{"formula": "KTlTeCl6", "sg": "R-3m, no. 166", "case": "(2,2) superlattice", "xc": "LDA", "remark": "doubtful", "me* [m_e]": 0.42}
{"formula": "YTaSi2", "sg": "Pmc2_1, no. 26", "xc": "PBEsol", "E_f [eV/atom]": -0.61}
{"formula": "Ta4AsP3", "sg": "Cm, no. 8", "xc": "PBE", "E_f [eV/atom]": -0.84}
{"formula": "SnS2", "case": "sheet", "xc": "PBE+D3(BJ)", "calculated band gap Eg [eV]": 1.57}
{"formula": "Pt3PdSi2Ge2", "sg": "Pm, no. 6", "case": "(1,1) superlattice", "xc": "PBEsol", "E_f [eV/atom]": -0.60}
{"formula": "AgCu2In", "sg": "P4/mmm, no. 123", "xc": "PBEsol", "remark": "doubtful: it includes the strain energy of another functional's geometry", "E_f [eV/atom]": 0.03}
{"formula": "HfZrCN", "sg": "P-6m2, no. 187", "case": "(2,2) superlattice", "xc": "PBE", "volume [Å³/atom]": 12.4}
{"formula": "TiSiS4", "sg": "Cmmm", "xc": "PBEsol", "E_f [eV/atom]": -0.84}
{"formula": "WSeTe", "case": "2D form, double layer, interlayer rotation 180°, Te at the W top site", "xc": "rVV10", "remark": "doubtful", "VBM depth below vacuum [eV]": 5.46}
{"formula": "Bi2Se3", "case": "2D form", "xc": "HSE06", "conduction band minimum below the vacuum level [eV]": 4.87}
{"formula": "Th2N2BrCl", "sg": "P2_1/m, no. 11", "case": "(2,2) superlattice", "xc": "r2SCAN+SOC", "me* [m_e]": 0.70}
{"formula": "WMoSe2Te2", "sg": "P3m1, no. 156", "xc": "PBE+D3(BJ)", "mass density [g/cm3]": 8.771, "mean distance to the closest neighbouring atom [Å]": 2.599, "lattice parameter a [Å]": 3.387, "unit-cell parameter c [Å]": 13.21, "mean bond length at the Se site for 3-fold coordination [Å]": 2.541}
{"formula": "ZrCl", "case": "2D form", "xc": "PBE+D2", "vacuum work function [eV]": 3.88}
{"formula": "MoSTe", "sg": "P6_3mc, no. 186", "xc": "PBE+D3(BJ)", "volume [Å³/atom]": 20.3}
{"formula": "HfSe2", "case": "2D form, untwisted bilayer, Se over a subsurface Se site of the other layer", "xc": "SevenNet-l3i5+D3(BJ) (machine-learned potential)", "interlayer binding energy Eb of the two sheets [J m-2]": 0.399}
{"formula": "ZrSeTe", "case": "2D form", "xc": "LDA", "remark": "doubtful", "vacuum work function [eV]": 5.07}